DFT results

crystal; symmetry; system; theory; result
triclinic Bi4MgO8; #2; substitutional F on the O site (next to 3 Bi), doped with 6.25% fluorine; r²SCAN; "lattice constant a 6.291 Å; lattice constant b 6.302 Å; lattice constant c 6.454 Å; mean distance from the doped site to its 3 nearest neighbours 2.447 Å; change in volume per atom 0.666 %"
SrMg11Pt; C2/m; Ca substituting for Sr, 1 in 4; r²SCAN; "lattice constant a 5.719 Å; lattice constant b 14.35 Å; lattice constant c 7.746 Å; mean distance from the doped site to its 20 nearest neighbours 3.707 Å; change in volume per atom -0.594 %"